Simulation summary

B2GP-PLYP-D3(BJ)//ωB97X-D3(BJ) run on the gas-phase dissociative ionization e⁻ + AlCl(NMe2)2 → AlCl(NMe2)⁺ + NMe2 + 2 e⁻ (remark: not checked against measurements) finished: reaction threshold energy from thermochemistry at 0 K = 10.95 eV
B2GP-PLYP-D3(BJ)//ωB97X-D3(BJ) run on IrOCl3⁻ + Cl dissociation channel of electron attachment to an isolated IrOCl4 molecule (remark: not checked against measurements; a ground state's spin is unsure; spin-contaminated) finished: reaction threshold energy from thermochemistry at 0 K = -2.13 eV
B2GP-PLYP-D3(BJ)//ωB97X-D3(BJ) run on gas-phase dissociative ionization e⁻ + Ge(iPr)Cl3 → GeCl3 + iPr⁺ + 2 e⁻ (remark: not checked against measurements) finished: reaction threshold energy from thermochemistry at 0 K = 10.53 eV
ωB97M-V//ωB97X-D3(BJ) run on dissociative electron attachment to gas-phase RhCl2(OH) yielding Cl⁻ and RhCl(OH) (remark: not checked against measurements; a ground state's spin is unsure) finished: reaction threshold energy from thermochemistry at 0 K = -1.34 eV
B2GP-PLYP-D3(BJ)//ωB97X-D3(BJ) run on F-atom loss on electron ionization of gaseous CFI2 (products: CI2⁺ + F + 2 e⁻) (remark: not checked against measurements) finished: reaction threshold energy from thermochemistry at 0 K = 12.28 eV
CCSD(T)//ωB97X-D3(BJ) run on the gas-phase dissociative ionization e⁻ + GeCl2(NCMe) → GeCl(NCMe) + Cl⁺ + 2 e⁻, NCMe: acetonitrile (remark: not checked against measurements) finished: reaction threshold energy from thermochemistry at 0 K = 16.91 eV
ωB97M-V//ωB97X-D3(BJ) run on F-atom loss on electron ionization of gaseous TaF2Cl3 (products: TaFCl3⁺ + F + 2 e⁻) (remark: not checked against measurements) finished: reaction threshold energy from thermochemistry at 0 K = 12.84 eV
PBE0-D3(BJ)//ωB97X-D3(BJ) run on Br-atom loss on electron ionization of gaseous RuBr2(CO)2 (products: RuBr(CO)2⁺ + Br + 2 e⁻) (remark: not checked against measurements) finished: reaction threshold energy from thermochemistry at 0 K = 11.17 eV